First-principles data

lithium beryllium indium telluride LiBe2InTe4 (space group I-42m), wavelength: 470, thickness: 400, diameter: 20, bias: 0.8, gap: HSE06, bands: semilocal / HSE06, with r²SCAN's spin-orbit correction / calculated band gap energy E_g of the photodiode material 1.80 eV
zinc blende YN, wavelength: 266, thickness: 1000, diameter: 30, bias: 2, gap: HSE06, bands: hse06 / HSE06, with r²SCAN's spin-orbit correction / calculated band gap energy E_g of the photodiode material 3.04 eV
ordered Ga0.25Al0.75N (space group Pmn21), wavelength: 193, thickness: 2000, diameter: 80, bias: 5, gap: HSE06, bands: semilocal / HSE06, with r²SCAN's spin-orbit correction / calculated band gap energy E_g of the photodiode material 4.96 eV
bismuth zinc aluminum selenide BiZnAlSe4 (space group P4/nnc), wavelength: 355, thickness: 2000, diameter: 80, bias: 5, gap: HSE06, bands: semilocal / HSE06, with r²SCAN's spin-orbit correction / calculated band gap energy E_g of the photodiode material 0.84 eV
Al2CTe (space group I-42d), wavelength: 405, thickness: 400, diameter: 20, bias: 0.8, gap: HSE06, bands: semilocal / HSE06, with r²SCAN's spin-orbit correction / calculated band gap energy E_g of the photodiode material 1.28 eV
monoclinic Y2O3, wavelength: 193, thickness: 2000, diameter: 50, bias: 3, gap: HSE06, bands: semilocal / HSE06, with r²SCAN's spin-orbit correction / calculated band gap energy E_g of the photodiode material 5.60 eV
cobalt gold oxide CoAuO2 (space group R-3m), wavelength: 500, thickness: 600, diameter: 10, bias: 0.5, gap: HSE06, bands: semilocal / HSE06, with r²SCAN's spin-orbit correction / calculated band gap energy E_g of the photodiode material 1.27 eV
Mg4CdS5 (space group I4/m), wavelength: 248, thickness: 2000, diameter: 50, bias: 3, gap: HSE06, bands: semilocal / HSE06, with r²SCAN's spin-orbit correction / calculated band gap energy E_g of the photodiode material 3.01 eV
MgIn2Te2Se2 (space group C2), wavelength: 430, thickness: 400, diameter: 20, bias: 0.8, gap: HSE06, bands: semilocal / HSE06, with r²SCAN's spin-orbit correction / calculated band gap energy E_g of the photodiode material 1.77 eV
Y2TeO6 (space group P321), wavelength: 193, thickness: 1000, diameter: 30, bias: 2, gap: HSE06, bands: semilocal / HSE06, with r²SCAN's spin-orbit correction / calculated band gap energy E_g of the photodiode material 5.20 eV
AlSiCN (space group Pmn21), wavelength: 248, thickness: 2000, diameter: 50, bias: 3, gap: HSE06, bands: semilocal / HSE06, without spin-orbit coupling / calculated band gap energy E_g of the photodiode material 4.03 eV
MgZnGe2As4 (space group I-4), wavelength: 630, thickness: 500, diameter: 5, bias: 0, gap: HSE06, bands: semilocal / HSE06, with r²SCAN's spin-orbit correction / calculated band gap energy E_g of the photodiode material 1.09 eV
Ti15MoN17Br15 (space group P4mm), wavelength: 850, thickness: 1500, diameter: 30, bias: 3, gap: HSE06, bands: hse06 / HSE06, with r²SCAN's spin-orbit correction / calculated band gap energy E_g of the photodiode material 1.33 eV
NaLiZn4In2Te8 (space group P-42m), wavelength: 470, thickness: 400, diameter: 20, bias: 0.8, gap: HSE06, bands: semilocal, shift: 0.39 / HSE06, with r²SCAN's spin-orbit correction and a shift set by hand (remark: with an input set by hand) / calculated band gap energy E_g of the photodiode material 2.10 eV
rubidium niobium sulfide RbNbS2 (space group P-6m2), wavelength: 850, thickness: 1500, diameter: 20, bias: 2, gap: HSE06, bands: hse06 / HSE06, with r²SCAN's spin-orbit correction / calculated band gap energy E_g of the photodiode material 0.99 eV
magnesium indium oxide MgIn2O4 (space group R3m) / HSE06, with r²SCAN's spin-orbit correction / calculated band gap energy E_g of the photodiode material 2.54 eV
palladium phosphide PdP2 (space group C2/c), wavelength: 630, thickness: 600, diameter: 10, bias: 0.5, gap: HSE06, bands: semilocal / HSE06, with r²SCAN's spin-orbit correction / calculated band gap energy E_g of the photodiode material 0.97 eV
orange HgI2 (space group P42/nmc) / HSE06, with r²SCAN's spin-orbit correction / calculated band gap energy E_g of the photodiode material 1.91 eV
TlMg2SbO6 (space group R3), wavelength: 266, thickness: 1000, diameter: 30, bias: 2, gap: HSE06, bands: semilocal, shift: 0.76 / HSE06, with r²SCAN's spin-orbit correction and a shift set by hand (remark: with an input set by hand) / calculated band gap energy E_g of the photodiode material 3.91 eV
TiSi39C40 (space group Pm), wavelength: 355, thickness: 2000, diameter: 80, bias: 5, gap: HSE06, bands: semilocal / HSE06, without spin-orbit coupling / calculated band gap energy E_g of the photodiode material 2.90 eV
orthorhombic LaInO3 (space group Pnma), wavelength: 193, thickness: 2000, diameter: 50, bias: 3, gap: HSE06, bands: semilocal / HSE06, with r²SCAN's spin-orbit correction / calculated band gap energy E_g of the photodiode material 4.34 eV
HfOS (space group R3m), wavelength: 355, thickness: 2000, diameter: 80, bias: 5, gap: HSE06, bands: semilocal / HSE06, with r²SCAN's spin-orbit correction / calculated band gap energy E_g of the photodiode material 2.79 eV
HfW2O8 (space group C2/c), wavelength: 193, thickness: 1200, diameter: 40, bias: 3, gap: HSE06, bands: semilocal / HSE06, with r²SCAN's spin-orbit correction / calculated band gap energy E_g of the photodiode material 4.69 eV
ZnBeO2 (space group P41212), wavelength: 193, thickness: 1200, diameter: 40, bias: 3, gap: HSE06, bands: semilocal, electron mobility: 186 / HSE06, without spin-orbit coupling (remark: with an input set by hand) / calculated band gap energy E_g of the photodiode material 4.62 eV
Ga5P3Se3 (space group Pc) / HSE06, with r²SCAN's spin-orbit correction / calculated band gap energy E_g of the photodiode material 2.02 eV
zirconium tungsten oxide ZrW2O8 (space group P-3m1), wavelength: 193, thickness: 1200, diameter: 40, bias: 3, gap: HSE06, bands: semilocal / HSE06, with r²SCAN's spin-orbit correction / calculated band gap energy E_g of the photodiode material 4.94 eV
indium aluminum bismuth antimonide InAl4Bi2Sb3 (space group R3m), wavelength: 940, thickness: 800, diameter: 10, bias: 2.8, gap: HSE06, bands: hse06 / HSE06, with r²SCAN's spin-orbit correction / calculated band gap energy E_g of the photodiode material 0.68 eV
lead tin oxide PbSn9O20 (space group P2/m), wavelength: 355, thickness: 2000, diameter: 50, bias: 3, gap: HSE06, bands: semilocal / HSE06, with r²SCAN's spin-orbit correction / calculated band gap energy E_g of the photodiode material 2.48 eV
rhodium iridium selenide RhIrSe3 (space group R-3), wavelength: 980, thickness: 1500, diameter: 20, bias: 2, gap: HSE06, bands: hse06, electron mobility: 90, hole mobility: 480 / HSE06, with r²SCAN's spin-orbit correction (remark: with an input set by hand) / calculated band gap energy E_g of the photodiode material 0.62 eV
KBO2 (space group R-3c), wavelength: 193, thickness: 1200, diameter: 40, bias: 3, gap: HSE06, bands: semilocal / HSE06, without spin-orbit coupling / calculated band gap energy E_g of the photodiode material 5.98 eV
MgGeSb2 (space group I-42d), wavelength: 850, thickness: 1000, diameter: 20, bias: 1, gap: HSE06, bands: hse06 / HSE06, with r²SCAN's spin-orbit correction / calculated band gap energy E_g of the photodiode material 0.77 eV
ruthenium arsenide RuAs4 (space group P-1), wavelength: 980, thickness: 1000, diameter: 20, bias: 1, gap: HSE06, bands: hse06 / HSE06, with r²SCAN's spin-orbit correction / calculated band gap energy E_g of the photodiode material 1.17 eV